Crystal  Symmetry  Case  Functional  Remark  Result
Sr2PtNi3Sb4  P-4m2  neutral Ni vacancy (4-fold site), 30-atom cell  DFT-r2SCAN  -  near-Fermi-level density of states (DOS, window half-width ≈ 0.4 eV) 0.514 states/eV per atom
ScIn2S4  Imma  neutral In vacancy (4-fold site), 28-atom cell  DFT (LDA)  -  near-Fermi-level density of states (DOS, window half-width ≈ 0.4 eV) 0.190 states/eV per atom
Y4AgZn  P4/mmm  -  DFT-r2SCAN  -  near-Fermi-level density of states (DOS, window half-width ≈ 0.4 eV) 1.147 states/eV per atom
Ni3GeS2Se2  C2  Au substituting for Ni (site 2 of 2), 1 in 12  DFT-HSE06  -  near-Fermi-level density of states (DOS, window half-width ≈ 0.4 eV) 0.538 states/eV per atom
tetragonal Pt6ZnSb  P4/mmm, tetragonal  -  SOGGA  -  near-Fermi-level density of states (DOS, window half-width ≈ 0.4 eV) 0.500 states/eV per atom
rhombohedral Sc4PtCu2Al  R-3m, rhombohedral  Cu-site Ni, substituted fraction x = 1/8  DFT-HSE06  -  near-Fermi-level density of states (DOS, window half-width ≈ 0.4 eV) 0.500 states/eV per atom
tetragonal Sr2Pd4GeAs3  P-4m2, tetragonal  -  AM05  -  near-Fermi-level density of states (DOS, window half-width ≈ 0.4 eV) 0.517 states/eV per atom
tetragonal Ti4Cu3Al  P4mm, tetragonal  neutral missing Ti atom (site 4 of 4), 32 atoms/cell  HSE12s  -  near-Fermi-level density of states (DOS, window half-width ≈ 0.4 eV) 0.414 states/eV per atom
triclinic Ba5SrZn6Ga2  P1, triclinic  two solute atoms near each other  DFT-PBEsol  -  near-Fermi-level density of states (DOS, window half-width ≈ 0.4 eV) 0.808 states/eV per atom; energy change ΔE on forming the pair from isolated defects -0.012 eV
hexagonal Lu5Ge3C  P63/mcm, hexagonal  neutral missing C atom, 36 atoms/cell  DFT-PBEsol  -  near-Fermi-level density of states (DOS, window half-width ≈ 0.4 eV) 0.412 states/eV per atom
MgZr2Mo  P4/mmm  neutral Mo-on-Mg antisite, 32-atom cell  GAM  -  near-Fermi-level density of states (DOS, window half-width ≈ 0.4 eV) 1.037 states/eV per atom
BaCa2LaAg4  R-3m  neutral La-on-Ca antisite, 32-atom cell  r²SCAN+D3(BJ)-ATM  -  near-Fermi-level density of states (DOS, window half-width ≈ 0.4 eV) 0.693 states/eV per atom
La3PdCu3  C2  Ba substituting for La (12-fold site), 1 in 15  DFT-r2SCAN  -  near-Fermi-level density of states (DOS, window half-width ≈ 0.4 eV) 0.787 states/eV per atom
monoclinic Sn4GeSi7  Cm, monoclinic  neutral missing Si atom (site 2 of 7), 36 atoms/cell  MS-B86bl  -  near-Fermi-level density of states (DOS, window half-width ≈ 0.4 eV) 0.157 states/eV per atom
Fe11Si5  Pm-3m  -  HSEsol  -  near-Fermi-level density of states (DOS, window half-width ≈ 0.4 eV) 0.443 states/eV per atom; spin polarisation near the Fermi level -39.34 %; maximum spin magnetic moment on a single atom 2.928 Bohr magnetons
BaBi4O6Br2  I4/mmm  Cl substituting for O (next to 2 Bi), 1 in 12  DFT (LDA)  doubtful  near-Fermi-level density of states (DOS, window half-width ≈ 0.4 eV) 0.086 states/eV per atom